Calculated properties

wurtzite AlN, C atom occupying a N lattice site (C_{N}), charge -1, no free-carrier scattering, 1e20 defects/cm³, averaged over directions by r²SCAN + T-matrix and Boltzmann transport (remark: this method missed its lab check on dopants that give free carriers; the defect's scattering is probably a little low; the change in the bonds probably reaches beyond the atoms calculated) → lattice thermal conductivity suppression (1 − κ_L/κ_L,0) at 300 K 12 %, defect-induced thermal resistivity at 300 K 0.40 m K/kW
V_O in amorphous In-Ga-Zn-O (In:Ga:Zn = 2:1:3 at. ratio), 162-atom sample no. 2 by HISS (remark: a learned potential made the glass; not checked against measurements; corrected for the glass's own relaxation) → long-range migration barrier from the lowest-energy site, charge state +2 1.03 eV
the gas-phase reaction AlEt3(NH3) → AlEt3 + NH3 by ωB97M(2)//PBE0-D3(BJ) (remark: this method missed its lab check) → bond dissociation enthalpy at 298 K 98.0 kJ/mol
rearranged form of bare C54-TiSi2(001), after adsorbing 5.1 H per nm², reaction 1/2 H2(g) → H(surface), 1.57 nm² cell by RPBE//r²SCAN+rVV10 (remark: not checked against measurements) → cumulative average reaction energy up to this coverage, starting from zero -0.03 eV, ΔE_r averaged over the coverage interval starting at 3.8 nm⁻² and ending at this coverage -0.08 eV
gaseous Ir(NH2)2, name: diamidoiridium by ωB97M-V//ωB97X-D3(BJ) → 2S+1 (ground state) 2
reaction Cu(hfac)(vtms)* + H* → Cu(vtms)* + Hhfac* on Al-terminated θ-CuAl2(001), Hhfac: hexafluoroacetylacetone (enol), hfac: hexafluoroacetylacetonate, vtms: vinyltrimethylsilane, SiC5H12 by harmonic transition-state theory on r²SCAN+rVV10//rev-vdW-DF2 (remark: the same calculation in rev-vdW-DF2 missed its lab check on barriers; only an estimate, as no saddle converged) → log10(k_f/s⁻¹) at 200 °C, per site at unit coverages 4.7, log10(k_f/s⁻¹) at 300 °C, per site at unit coverages 6.2, log10(k_f/s⁻¹) at 400 °C, per site at unit coverages 7.2, log10 of the reverse rate constant in s⁻¹ at 300 °C, per site at unit coverages 2.4
gaseous MoO(NH2)2⁻, doublet, anion of: diamidooxomolybdenum by ωB97X-D3(BJ) → R_Mo–O 1.694 angstrom, center-to-ligand Mo-N separation 2.019 angstrom, bond angle ∠(N–Mo–N) 118 °, bond angle ∠(N–Mo–O) 121 °
amorphous In-Ga-Zn oxide (In:Ga:Zn = 3:1:2), Ga atom (with a share of the trapped electrons; neighbours O at 1.88, 1.94 and 2.00 Å; nearest metal Zn at 2.42 Å; 4.23 Å from the defect) at interstitial H (charge -1; as a hydroxyl; nearest metals Zn at 2.4 Å, Zn at 2.4 Å, Zn at 2.5 Å, In at 2.8 Å and In at 2.9 Å) by DFT (r2SCAN) (remark: not checked against measurements; a learned potential made the glass; metals trap two of the electrons, and in HSE06 such forms are almost never as stable as charge +1; without the cell's charged background, about 0.2 eV higher per unit of positive charge; with the core hole its sign may differ) → initial-state Ga 1s core-level binding energy shift relative to the Ga average in the defect-free film 0.02 eV, initial-state contribution to the Ga 1s binding energy shift, referenced to the same atom with no defect present -0.19 eV
Fe on W's site in free-standing monolayer 2H-WSe2 by hybrid DFT (HSE06) (remark: may be a broken-symmetry spin state; such sites, shapes and spins missed their lab check) → total magnetic moment (spin only) in charge state +1 1 μ_B, total magnetic moment (spin only) in charge state 0 2 μ_B, total magnetic moment (spin only) in charge state -1 3 μ_B
amorphous form of InGaZnO4, In atom (with a share of the trapped electrons; neighbours O at 2.17, 2.20, 2.22 and 2.25 Å; nearest metal In at 2.84 Å; 2.03 Å from the defect) at an O vacancy (charge 0; the missing O was bonded to 2 In, 1 Ga and 1 Zn; nearest metals In at 2.0 Å, In at 2.1 Å, Ga at 2.4 Å, Zn at 2.4 Å and In at 3.2 Å) by HSE06 ΔSCF on r²SCAN geometries (remark: not checked against measurements; a learned potential made the glass) → E_B(In 3d) − ⟨E_B(In 3d, defect-free film)⟩ -0.36 eV
SiO2 (amorphous, ordinary density, from bond switching), one He atom, at one cell's bottleneck, in a ring of 7 Si and 7 O atoms, centred 2.42 Å from the nearest atom of the undisturbed glass, closest contact He to O 2.46 Å by transition-state theory on r²SCAN+rVV10 (remark: this method missed its lab check on average over such films; the glass is a bond-switching model; uncertain by an order of magnitude or more; this model of silica is too open, and so too permeable) → base-10 logarithm of the gas permeability of that cell in mol/(m·s·Pa) at 25 °C in the dilute limit -14.9, base-10 logarithm of the gas permeability of that cell in mol/(m·s·Pa) at 200 °C in the dilute limit -14.2, base-10 logarithm of the gas permeability of that cell in mol/(m·s·Pa) at 400 °C in the dilute limit -13.8, base-10 logarithm of the gas permeability of that cell in mol/(m·s·Pa) at 900 °C in the dilute limit -13.4
the second intermediate in the aqueous cleavage of the Si-O bond of Si(OSiH3)2F-OSiH3 (a cluster model of SiO2) by HF with HCl, 3 further explicit waters, etchant at 1 mol/L, its parts already together, associative path; at this point: adduct by ωB97M-V/SMD//B3LYP-D4 → Wiberg bond index of the Si–O bond to the leaving group 0.35, IAO-derived charge of the silicon center 1.98 e, partial charge on the leaving oxygen from intrinsic atomic orbital analysis -0.83 e
LaB6 [Pm-3m], r2SCAN structure by r²SCAN + Boltzmann transport with a constant relaxation time (remark: this method missed its lab check on Hall coefficients for a constant mean free path) → ordinary Hall effect (OHE) coefficient at 295 K (weak field, negative for electrons) -3.67 ×10⁻¹⁰ m³/C
bare Mo(110) surface, reaction Ru(tmm)(CO)3 → Ru(tmm)(CO)2* + CO* (Ru(tmm)(CO)3 = tricarbonyl(trimethylenemethane)ruthenium) at a full inhibitor layer of pyridine (bound by pyridine → C5H4N* + ½ H2; 4.6 per nm²), 1.54 nm² cell, gas at 10 Pa by transition-state theory on rev-vdW-DF2//r²SCAN+rVV10 (remark: not checked against measurements; from a constrained structure, not a true saddle; with estimated vibrations) → log10 k_fwd (k_fwd in s⁻¹, adsorbed reactant) at 250 °C -18.2
L12 Al3Sc Σ5 (310)[001] STGB containing Ti substituted for Sc, 0.95 solute atoms per nm² by PBEsol + Landauer transport (remark: the same calculation in r2SCAN missed its lab check on pure metals' clean boundaries; may not be converged) → ΔRA relative to the clean boundary -0.040 fΩ m², ASR (area-specific resistance) 1.72 fΩ m², mean electron reflection probability 50.0 %, conductance per area from the Landauer formula 0.2905 ×10¹⁵ S/m²
amorphous oxide with a metal composition of In:Ga:Zn = 10:1:1, O atom (neighbours In at 2.15 Å (which has 3 O), In at 2.17 Å (5 O), In at 2.19 Å (5 O), In at 2.37 Å (6 O); 2.45 Å from the defect) at an O vacancy (charge 0; the missing O was bonded to 3 In; nearest metals In at 1.5 Å, In at 1.9 Å, In at 2.6 Å, In at 3.0 Å and In at 3.5 Å), 1 eV broadening, energy scale calibrated to ZnO's measured peak by LAK with a full core hole on r²SCAN geometries (remark: not checked against measurements; a learned potential made the glass) → cross section at the 1st of 2 maxima in the O K-edge NEXAFS spectrum 1.04 Mb, O K-edge absorption cross section at the 2nd of 2 peaks 0.61 Mb